| Compound | Symmetry | Functional | Energy of formation [eV/atom] |
|---|---|---|---|
| Al3VO6 | R3 | r²SCAN+U | -3.15 |
| BaCdPF | P4/nmm | DFT-HSE06 | -1.95 |
| chalcopyrite LiAlTe2 | - | HSEsol | -0.84 |
| V4O7F5 | P1 | r²SCAN+U | -2.57 |